DFT results

In2Ga2As3Sb [R3m] by DFT-PBEsol => Debye temperature from elastic constants 256.1 K
Hf2CN4 [P-3m1] by DFT-PBEsol => Debye temperature from elastic constants 293.6 K
Be2CdHgSe4 [I-4] by DFT-PBEsol => Debye temperature from elastic constants 257.7 K
Ca2ZnPAs [Cmc2_1] by MACE-MPA-0 (machine-learned potential) => Debye temperature from elastic constants 331.6 K
AuPO4 [C2/c] by DFT-r2SCAN => Debye temperature from elastic constants 246.9 K
Cu2GeS2Te [Imm2] by PBEsol+D3(BJ) => Debye temperature from elastic constants 282.6 K
Ga5PAs2Sb2 [Imm2] by PET-OMat-S (machine-learned potential) => Debye temperature from elastic constants 298.5 K
ScAgS2 [P-42_1m] by DFT (LDA) => Debye temperature from elastic constants 362.0 K
Al3BP3Sb [Amm2] by PET-OMat-S (machine-learned potential) => Debye temperature from elastic constants 477.5 K
CsAlC2S3O3 [P1] by SevenNet-0 (machine-learned potential) => Debye temperature from elastic constants 278.9 K
TiMo2B4 [Immm] by DFT-PBEsol => Debye temperature from elastic constants 878.1 K
MgGa2GeN4 [Pmm2] by DFT-PBEsol => Debye temperature from elastic constants 605.1 K